According to r²SCAN+rVV10+SOC, Pt7Cu in #225 has a density of states within about 0.4 eV of the Fermi level of 1.068 states/eV per atom.
According to PBEsol+SOC, a (110)-oriented surface of fcc zirconium (d_slab = 14.2 Å) has a density of states within about 0.2 eV of the Fermi level of 1.512 states/eV per atom.
At the r²SCAN level, silicon substituting for arsenic (site 3 of 8) in ordered In0.625Al0.375As in #160 (substitution level 1/24) shows a substitution energy of 2.09 eV.
According to SevenNet-l3i5 (machine-learned potential), ErCuGe in #186 has a formation energy of -0.69 eV per atom.
At the PBE0+SOC level, a neutral phosphorus-on-indium antisite in ordered In0.25Ga0.75P in #115 (32-atom host supercell) shows a calculated gap between filled and empty levels of 1.240 eV.
According to r²SCAN+SOC, a neutral Ru vacancy (next to 7 Ti and 1 W) in Ti3WRu4 in R-3m (32-atom cell, from the pure elements) (remark: doubtful: it includes the strain energy of another functional's geometry) has a formation energy of 1.75 eV.
At the r²SCAN level, a (110)-oriented surface of Nb2FePd in #123 (d_slab = 4.0 Å) shows a work function of 4.28 eV.
According to HSE06, a (110)-oriented surface of La4YCu5 in #123 (d_slab = 10.0 Å) has a density of states within about 0.2 eV of the Fermi level of 0.791 states/eV per atom.
According to PBEsol, germanium substituting for boron in Sr3B2O6 in #167 (substitution level 1/8) has a substitution energy of 4.12 eV.
According to GFN1-xTB (tight binding), neutral interstitial germanium in GeSi8C in #44 (50-atom host supercell) has a density of states within about 0.4 eV of the Fermi level of 0.074 states/eV per atom.
According to GFN1-xTB (tight binding), tantalum substituting for titanium in a sheet of titanium(IV) sulfide (25% Ta substitution) has a density of states within about 0.4 eV of the Fermi level of 1.229 states/eV per atom.
At the rev-vdW-DF2 level, lanthanum substituting for hafnium in 1T-hafnium ditelluride in #164 (substitution level 1/9) shows a density of states within about 0.4 eV of the Fermi level of 0.258 states/eV per atom.